formula & space group & case & functional & remark & result \\
\hline
Be2Zn3SSe4 & I-4m2 & - & DFT-r2SCAN & - & hole eff. mass (directional harmonic avg.) 0.391 m₀ \\
Ag$_{2}$SiSeTe$_{2}$ & No. 36 & - & DFT (LDA) & doubtful: the gap is so narrow that the bands may be inverted & hole eff. mass (directional harmonic avg.) 0.549 m₀ \\
BaSr$_{3}$In$_{2}$Ga$_{2}$O$_{10}$ & No. 1 & - & DFT-r2SCAN & doubtful & hole eff. mass (directional harmonic avg.) 0.723 m₀ \\
K$_{2}$CdGeO$_{4}$ & No. 82 & - & r²SCAN+D3(BJ)-ATM & doubtful & hole eff. mass (directional harmonic avg.) 4.868 m₀ \\
YHI$_{2}$ & No. 160 & - & HISS+SOC & - & hole eff. mass (directional harmonic avg.) 2.096 m₀ \\
LiAgHgSnS3Te & P1 & - & DFT-r2SCAN & doubtful & hole eff. mass (directional harmonic avg.) 0.853 m₀ \\
RbAgF$_{2}$ (rubidium silver fluoride) & No. 166 & - & DFT-r2SCAN & - & hole eff. mass (directional harmonic avg.) 4.225 m₀ \\
Mg$_{4}$TaNbO$_{9}$ (magnesium tantalum niobium oxide) & No. 158 & - & DFT-PBEsol & doubtful & hole eff. mass (directional harmonic avg.) 2.751 m₀ \\
ordered In$_{0.5}$Al$_{0.5}$Se & No. 2 & - & DFT-r2SCAN & - & hole eff. mass (directional harmonic avg.) 0.380 m₀ \\
Al$_{4}$SnSiSe$_{2}$ & No. 82 & - & WC & - & hole eff. mass (directional harmonic avg.) 0.486 m₀; Hill-averaged shear modulus G$_{H}$ 26.70 GPa; Young's modulus (Voigt–Reuss–Hill average) 69.12 GPa; highest phonon frequency at q = 0 for the cell used in the calculation 433.4 cm-1; Poisson's ratio from the Hill-averaged bulk and shear moduli 0.295; polycrystalline P-wave velocity 5.217 km s⁻¹ \\
KCuS (potassium copper sulfide) & No. 62 & - & PBEsol+D3 & doubtful & hole eff. mass (directional harmonic avg.) 1.100 m₀ \\
YGaI$_{4}$ (yttrium gallium iodide) & No. 12 & two-dimensional crystal, layer number N = 1 & TASK & - & hole eff. mass (directional harmonic avg.) 0.665 m₀ \\
alpha-PbO2-type SnO2 & Pbcn & - & TPSS & doubtful & hole eff. mass (directional harmonic avg.) 2.195 m₀ \\
MoWVReTe$_{8}$ & No. 8 & - & r²SCAN+rVV10 & - & hole eff. mass (directional harmonic avg.) 1.724 m₀; mixing enthalpy with respect to Imm2 Mo$_{2}$VReTe$_{8}$ and Imm2 W$_{2}$VReTe$_{8}$ -0.766 meV atom⁻¹ \\
CdAl$_{4}$P$_{4}$S & No. 8 & - & DFT-r2SCAN & - & hole eff. mass (directional harmonic avg.) 0.433 m₀; median of the energy distribution of optical transitions 5.381 eV \\
RbGaF$_{3}$ (rubidium gallium fluoride) & No. 2 & - & SCAN+rVV10 & doubtful & hole eff. mass (directional harmonic avg.) 5.148 m₀ \\